HfCo2Si2 in I4/mmm, (104) facet, ISPIN = 1
functional: DFT (r2SCAN)
surface energy: 2.26 J/m²

YSc7V7O28(NO4) in Fmm2, (100) facet
functional: DFT (r2SCAN)
surface energy: 0.59 J/m²

Mg3Pd4P in P4/nmm, (001) facet
functional: DFT (r2SCAN)
surface energy: 0.23 J/m²

SrNd2Co2ThO8 in P4/mmm, (001) facet
functional: DFT (r2SCAN)
remark: may be polar
surface energy: 1.84 J/m²

Cu8OsSi3Se12 in P1, (011) surface
functional: DFT (r2SCAN)
surface energy: 0.39 J/m²

Ba4P2S in I-42d, (112) facet
functional: DFT (r2SCAN)
surface energy: 0.55 J/m²

Zr3WRe5 in R-3m, (01-15) facet
functional: DFT (r2SCAN)
surface energy: 3.02 J/m²

B2 TiRu in Pm-3m, (111) surface
functional: DFT (r2SCAN)
surface energy: 3.10 J/m²

TaMnCo2 in Fm-3m, (331) facet
functional: DFT (r2SCAN)
surface energy: 2.97 J/m²

Pr3AsO6 in Cmc21, (131) facet
functional: DFT (r2SCAN)
surface energy: 0.87 J/m²

Pt14ZnGe in R3m, (01-15) facet
functional: DFT (r2SCAN)
surface energy: 1.69 J/m²

CaTiN2 in Pmc21, (010) surface
functional: DFT-PBEsol
surface energy: 0.92 J/m²

anhydrous magnesium sulfate (MgSO4) in I-4, (123) facet
functional: DFT (r2SCAN)
surface energy: 0.56 J/m²

Ti3Cr2Tc2 in R-3m, (11-20) facet
functional: DFT (r2SCAN)
surface energy: 2.40 J/m²

Bi2TeS2 in P321, (0001) facet
functional: r2SCAN+rVV10
surface energy: 0.10 J/m²

NH4AgZn2F6 in Pmn21, (100) facet
functional: DFT (r2SCAN)
surface energy: 0.46 J/m²

Na3IrHg2Sn3 in P-62m, (30-31) facet
functional: DFT (r2SCAN)
surface energy: 0.58 J/m²

Rh2SbTe in P-6m2, (10-11) surface
functional: r2SCAN+rVV10
surface energy: 1.13 J/m²

Na7EuBe8SiO4(AsO4)7 in I-4, (100) surface
functional: DFT (r2SCAN)
remark: perhaps lowered by a distortion
surface energy: 0.93 J/m²

GaSe2 in P-1, (-122) facet
functional: r2SCAN+rVV10
surface energy: 0.27 J/m²

Bi2Hf5N4 in P-3m1, (0001) facet
functional: r2SCAN+rVV10
surface energy: 0.25 J/m²

tellurium(IV) oxide (TeO2) in P21/c, (010) facet
functional: DFT (r2SCAN)
surface energy: 0.36 J/m²

Cd8Sb2Te5 in C2/c, (017) surface
functional: r2SCAN+rVV10
remark: perhaps lowered by a distortion
surface energy: 0.39 J/m²

Pr10Ge6O27 in P1, (100) facet
functional: DFT (r2SCAN)
remark: may be polar
surface energy: 1.39 J/m²